Computed values

r2SCAN+rVV10 predicts that a (311)-oriented cubic boron arsenide surface (remark: may be polar) has a surface energy of 2.14 J/m².
HSE06 gives In5As3Se3 (space group Pmm2) a complexity factor of the electrons in HSE06 of 0.9, an electron mass in HSE06, in the lightest direction of 0.09 mₑ, an electron mass in HSE06, in the heaviest direction of 0.11 mₑ, a least vertical distance from the electrons' band to the next, near its edge, in HSE06 of 1.49 eV, an assured complexity factor of the electrons in HSE06 of 0.9 and an assured density-of-states mass of the electrons in HSE06 of 0.09 mₑ.
r2SCAN predicts that rhombohedral KBe₂(BO₃)F₂ (potassium beryllium fluoroborate) (space group R-3c, #167) has a net moment of 0.00 μB per atom.
perturbation theory (r2SCAN) gives orthorhombic SrCaSn (space group Pnma, #62) an electronic permittivity, as AMSET was given it of 13.1.
r2SCAN gives IrBi3 (space group Pnma) a net moment of 0.00 μB per atom.
r2SCAN gives cubic Ho₃Au₃Sb₄ (space group I-43d, #220) a shear modulus of 44 GPa and a Young's modulus of 113 GPa.
r2SCAN0 gives rhombohedral Ba₃Lu₄O₉ (space group R3, #146) (remark: without LO-TO splitting) a top optical phonon of 702 cm⁻¹.
r2SCAN+rVV10 gives InTeS (space group P21) a shear modulus of 8 GPa and a Young's modulus of 21 GPa.
r2SCAN gives a (110)-oriented tetragonal Zn₂SiS₄ surface (space group I-4, #82) a surface energy of 0.77 J/m².
r2SCAN predicts that orthorhombic Hf₃Ni₄Ge₄ (space group Immm, #71) has a density of 10.91 g/cm³, an energy above competing phases of 17 meV/atom, a cohesive energy of 5.52 eV/atom and a states at Fermi level of 0.30 per eV per atom.
r2SCANh gives AgHg2BS4 (space group Pmn21) a calculated band gap of 1.60 eV.
phonons at Γ and the response to a field (r2SCAN+rVV10) predicts that monoclinic Hg₂Cd₂ZnTe₅ (space group C2, #5) (temperature: 900, bands: hse06, carriers: holes, doping: 19) has a static permittivity, as AMSET was given it of 14.7 and a polar phonon's effective energy of 14 meV.
r2SCAN predicts that a (100)-oriented cubic Sc₄Zn₃Ga surface (space group Im-3m, #229) has a surface energy of 1.66 J/m².
HSE06 predicts that trigonal YCuSeS (space group P3m1, #156) has a lattice thermal conductivity along a at 300 K by the Boltzmann equation in HSE06 of 3.14 W/(m K), a lattice thermal conductivity along b at 300 K by the Boltzmann equation in HSE06 of 3.14 W/(m K), a lattice thermal conductivity along c at 300 K by the Boltzmann equation in HSE06 of 2.23 W/(m K), a free path beyond which half of the heat is carried at 300 K by the Boltzmann equation in HSE06 of 59.7 nm, a mean lattice thermal conductivity with one isotope of each element at 300 K by the Boltzmann equation in HSE06 of 2.85 W/(m K) and a share of the heat-carrying phonons' scattering that is by four-phonon collisions at 300 K by the Boltzmann equation in HSE06 of 13.0 %.
r2SCAN predicts that trigonal HfTiAl (space group P-3m1, #164) has a volume of 18.4 Å³ per atom.
rev-vdW-DF2 gives 2H-TaS2 (space group P63/mmc) a net moment of 0.00 μB per atom.
r2SCAN predicts that the (121) surface of orthorhombic YCrO₃ (yttrium chromite) (space group Pnma, #62) has a surface energy of 1.70 J/m².
r2SCAN gives orthorhombic Al₂Se₂S (space group Imm2, #44) a density of 3.32 g/cm³, an energy above competing phases of 9 meV/atom and a cohesive energy of 4.12 eV/atom.
HSE06 predicts that monoclinic Ag₂Al₂SeS₃ (space group C2, #5) has a volume of 22.2 Å³ per atom.
time-dependent r2SCAN gives NbRhSb (space group Pnma) a main peak of electron energy loss by TDDFT of 21.1 eV.
r2SCAN+rVV10 with independent particles and HSE06's gap, where absorption reaches 1 per μm gives Cu2CdGeSe3S (space group Cm) a photon energy at which absorption reaches 1 per μm of 1.09 eV.
r2SCANh gives monoclinic La₂O₂(O₂) (space group C2/m, #12) a volume of 15.4 Å³ per atom.
r2SCAN predicts that monoclinic Fe₈Al₂Ge (space group C2/m, #12) has a shear modulus of 52 GPa and a Young's modulus of 140 GPa.
PBEsol, from the optical spectrum gives orthorhombic Sr₂Au₃As (space group Fmmm, #69) (wavelength: 1550, thickness: 10) a plasma energy of the free electrons of 3.13 eV.
r2SCAN gives orthorhombic Ba₂PdGe₃ (space group Fmmm, #69) a rise of the highest Raman-active line for 1% of linear compression of 12.1 cm⁻¹.
r2SCAN+rVV10 predicts that pyrite-type CdSe₂ (space group Pa-3, #205) has a density of 6.14 g/cm³, an energy above competing phases of 18 meV/atom and a cohesive energy of 2.71 eV/atom.
r2SCAN gives a (10-13)-oriented trigonal RaSr₂O₃ surface (space group P-3m1, #164) a surface energy of 0.59 J/m².
an optimally tuned hybrid with spin-orbit coupling predicts that orthorhombic K₂NaAlAs₂ (space group Ibam, #72) has a calculated band gap of 2.44 eV.
r2SCAN+rVV10 gives trigonal BaCu₂SnS₄ (copper barium tin sulfide) (space group P3₁21, #152) a lattice thermal conductivity along a at 300 K by the Boltzmann equation in r2SCAN of 2.12 W/(m K), a lattice thermal conductivity along b at 300 K by the Boltzmann equation in r2SCAN of 2.12 W/(m K), a lattice thermal conductivity along c at 300 K by the Boltzmann equation in r2SCAN of 2.06 W/(m K), a free path beyond which half of the heat is carried at 300 K by the Boltzmann equation in r2SCAN of 72.6 nm, a mean lattice thermal conductivity with one isotope of each element at 300 K by the Boltzmann equation in r2SCAN of 2.11 W/(m K) and a share of the heat-carrying phonons' scattering that is by four-phonon collisions at 300 K by the Boltzmann equation in r2SCAN of 8.0 %.
r2SCAN+U gives monoclinic Cu₂CoO₄ (space group C2/m, #12) a calculated least direct gap of 0.38 eV.
r2SCAN+rVV10 predicts that monoclinic CrPS₃ (space group C2/m, #12) has an energy of formation of -0.59 eV per atom.
r2SCAN predicts that rhombohedral Y₄N₃ (space group R-3m, #166) has a bulk modulus of 114 GPa.